PbLa2S4 (space group I-42d); derived from AMSET without the carriers' screening of phonons (r²SCAN's bands fitted to HSE06's, with spin-orbit coupling), and from the phonons' Boltzmann equation (r²SCAN); figure of merit zT at 900 K and optimal hole doping, with κl scaled from its 300 K value: 1.21
MgAl2GeN4 (space group #121), temperature: 300; Boltzmann equation in the hybrid HSE06; average lattice thermal conductivity at room temperature from the Boltzmann transport equation (HSE06): 92.92 W/(m K); lattice thermal conductivity along the least conductive direction at room temperature (BTE, HSE06): 90.48 W/(m K); max-to-min anisotropy ratio of the phonon thermal conductivity at room temperature from HSE06 BTE calculations: 1.04; average phonon linewidth as a percentage of frequency at room temperature from a BTE calculation at the HSE06 level: 0.26 %; proportion of lattice thermal conductivity due to interband phonon tunnelling at room temperature (Boltzmann transport, HSE06): 0.24 %
V3MoO6 (space group #146); r²SCAN+U; maximum longitudinal piezoelectric coefficient d33: 2.4 pC/N; highest longitudinal piezoelectric stress constant: 0.60 C/m2; max. clamped-film piezoelectric constant e31,f: 1.23 C/m2; hydrostatic piezoelectric charge coefficient: 2.3 pC/N; lowest principal piezoelectric d coefficient (E ∥ polar axis): 0.5 pC/N; largest shear component of the piezoelectric tensor dij: 17.4 pC/N
RbIrSi (space group #129); optB86b-vdW; mean atomic volume: 25 Å³ per atom
Tm3Au3Sb4 (space group #220), (110) surface plane; r²SCAN; surface energy: 0.9 J m-2
Nd3FeO6 (space group #36), (131) surface plane; r²SCAN+U (remark: may be polar); surface energy: 1.2 J m-2
SrCu(SO3)2 (space group #15); Boltzmann equation in r²SCAN+U (remark: without scattering by spins); lattice thermal conductivity anisotropy κ_max/κ_min at room temperature (r2SCAN+U): 2.21; lowest directional κL at room temperature (r²SCAN+U): 1.46 W/(m K); r2SCAN+U BTE lattice thermal conductivity κ_lat at room temperature, averaged over x, y and z: 2.56 W/(m K)
HfZr3O8 (space group #121); r²SCAN; heat of formation: -3.7 eV per atom
Mg2HgSe3 (space group #9); r²SCAN+rVV10; ρ: 4.99 g cm⁻³; energy above the convex hull of competing phases: 33 meV atom⁻¹; energy of cohesion: 3.11 eV per atom
HfZrO4 (space group #2); r²SCAN; ρ: 7.93 g cm⁻³; energy above the convex hull of competing phases: 1 meV atom⁻¹; energy of cohesion: 7.68 eV per atom
mullite-type PrMn2O5; r²SCAN+U; modulus of rigidity: 81 GPa; Young's modulus: 209 GPa
BaLaGa3O7 (space group #35); strained cells' stresses (r²SCAN); longitudinal elastic modulus (AMSET input): 165 GPa